Simulation summary

zinc-blende GaSb (F-43m), -1% (001) biaxial strain by SevenNet-l3i5 (machine-learned potential) => volume 29.0 Å³/atom
As2GdY (R-3m) by PET-OMat-S (machine-learned potential) => volume 25.2 Å³/atom